Computed values

DD-r²SCAN run on ZrHfO₄ in Pc, vacant hafnium site complexed with a hydrogen interstitial defect (Va_Hf–Hᵢ), an ordered alloy, in its lowest form at each charge (remark: not checked against measurements) finished: E(-/3-) - E_VBM = 1.94 eV, dε(-1/-3)/dP, referenced to the VBM = 7 meV/GPa, pressure dependence of the (-1/-3) level depth below E_C, d(E_C − E_T)/dP = 7 meV/GPa
HISS run on beta-Si₃N₄, titanium interstitial defect (Tiᵢ), net spin 1 μB at charge -1 and 0 μB at charge -2 (remark: one charge is never the lowest (negative U); this method missed its lab check) finished: E(-/2-) - E_VBM = 5.45 eV, E_CBM - E(-/2-) = 1.17 eV
hybrid DFT (HSE06) run on Al₇ScN₈ in Cm, silicon dopant on a nitrogen site (Si_N), an ordered alloy, on the 2a site with 4 Al neighbours at a mean 1.94 Å (remark: the host's gap may be too narrow; not checked against measurements) finished: E(+/0) - E_VBM = 2.13 eV, E_CBM - E(+/0) = 3.24 eV, E(0/-) - E_VBM = 2.74 eV, E_CBM - E(0/-) = 2.63 eV
r²SCAN+rVV10 + spin-orbit coupling run on N adatom on free-standing phosphorene (remark: the same atoms are lower as another defect; such values missed their lab check) finished: E(+/0) - E_VBM = 0.14 eV, E_CBM - E(+/0) = 0.89 eV, (+1/0) charge transition level relative to the vacuum level = -5.06 eV, E(0/-) - E_VBM = 0.70 eV, E_CBM - E(0/-) = 0.33 eV, (0/-1) charge transition level relative to the vacuum level = -4.50 eV
r²SCAN with HSE06 band edges + a hydrogenic model with r²SCAN's band mass run on GaAs, magnesium dopant on a gallium site (Mg_Ga) (remark: spin-orbit coupling matters here, and is left out; this method missed its lab check) finished: E(0/-) - E_VBM = 0.03 eV, E_CBM - E(0/-) = 1.33 eV; vs expt.: GaAs (F-43m): defect level above the valence band = 0.03 eV (for Mg, simple acceptor); GaAs (zincblende, F-43m): defect level above the valence band = 0.03 eV (for Mg, acceptor)
r²SCAN+rVV10 run on P on Mo's site in free-standing monolayer 2H-MoTe2 (remark: such values missed their lab check) finished: E(+/0) - E_VBM = 0.06 eV, E_CBM - E(+/0) = 1.12 eV, (+1/0) charge transition level relative to the vacuum level = -5.02 eV, E(0/-) - E_VBM = 0.71 eV, E_CBM - E(0/-) = 0.46 eV, (0/-1) charge transition level relative to the vacuum level = -4.36 eV
DD-r²SCAN run on 4H-SiC, titanium interstitial defect (Tiᵢ), net spin 3 μB at charge +1 and 2 μB at charge 0 (remark: the spin is unsure) finished: E(+/0) - E_VBM = 3.00 eV, E_CBM - E(+/0) = 0.50 eV
DD-RSH-CAM run on 1T-HfS₂ in P-3m1, oxygen interstitial defect (Oᵢ) (remark: a lower state may be missing; this method missed its lab check) finished: E(0/2-) - E_VBM = 1.57 eV, E_CBM - E(0/2-) = 0.47 eV
DFT (r2SCAN) run on zinc-blende SiGe, vacant silicon site (Va_Si), an ordered alloy, net spin 2 μB at charge 0 and 3 μB at charge -1, in a metastable form at charge 0 (remark: the spin is unsure; this method missed its lab check) finished: E(0/-) - E_VBM = 0.22 eV, E_CBM - E(0/-) = 0.55 eV
DD-RSH-CAM run on Bi₃SbTe₆ in R-3m, aluminum interstitial defect (Alᵢ), an ordered alloy (remark: a lower state may be missing; spin-orbit coupling matters here, and is left out; a charge may not be stable; this method missed its lab check) finished: E(3+/+) - E_VBM = 0.27 eV, E_CBM - E(3+/+) = 0.31 eV
r²SCAN+rVV10 run on Au on Se's site in free-standing monolayer 1T-PtSe2 (remark: such values missed their lab check) finished: E(+/0) - E_VBM = 0.84 eV, E_CBM - E(+/0) = 0.73 eV, (+1/0) charge transition level relative to the vacuum level = -5.11 eV, E(0/-) - E_VBM = 1.58 eV, E_CBM - E(0/-) = -0.01 eV, (0/-1) charge transition level relative to the vacuum level = -4.37 eV
r²SCAN+rVV10 on r²SCAN geometries run on Sc interstitial in a-Al₂O₃, mean over cells' lowest sites (remark: not checked against measurements; a learned potential made the glass; an electronic state is unsure; charge or spin leaves the guest in some cells) finished: E(3+/2+) - E_VBM = 3.26 eV
dielectric-dependent range-separated hybrid r²SCAN run on Se-substitutional Br in freestanding ML 2H-WSe₂ (remark: such values missed their lab check) finished: E(+/0) - E_VBM = 1.57 eV, E_CBM - E(+/0) = 1.01 eV, (+1/0) charge transition level relative to the vacuum level = -4.20 eV, E(0/-) - E_VBM = 2.29 eV, E_CBM - E(0/-) = 0.29 eV, (0/-1) charge transition level relative to the vacuum level = -3.48 eV
hybrid DFT (HSE06) run on rutile TiO2 in P42/mnm, W on Ti's site (remark: spin-orbit coupling matters here, and is left out; less sure for a partly filled d or f shell; a charge may not be stable; the host's gap is unsure) finished: E(2+/+) - E_VBM = 2.99 eV, E_CBM - E(2+/+) = 0.41 eV, E(+/0) - E_VBM = 3.23 eV, E_CBM - E(+/0) = 0.18 eV
dielectric-dependent range-separated hybrid r²SCAN run on O on B's site beside Cl on N's site in free-standing monolayer h-BN (remark: the same atoms are lower as another defect; such values missed their lab check) finished: E(+/0) - E_VBM = 2.50 eV, (+1/0) charge transition level relative to the vacuum level = -5.35 eV, E(0/-) - E_VBM = 4.62 eV, (0/-1) charge transition level relative to the vacuum level = -3.22 eV
hybrid DFT (HSE06) run on monoclinic ZrO₂ in P2₁/c, magnesium dopant on a zirconium site complexed with a vacant oxygen site (Mg_Zr–Va_O), in its lowest form at each charge (remark: not checked against measurements) finished: E(0/-) - E_VBM = 4.36 eV, dε(0/-1)/dP, referenced to the VBM = 2 meV/GPa, pressure dependence of the (0/-1) level depth below E_C, d(E_C − E_T)/dP = -5 meV/GPa